Calculated properties

At the r2SCAN level, the (021) surface plane of ThGe$_2$ (Cmcm, No. 63) shows an E$_{surf}$ of 0.86 J m⁻². At the r2SCAN level, the (201) surface plane of WSi (P2$_1$3, No. 198) shows an E$_{surf}$ of 2.53 J m⁻².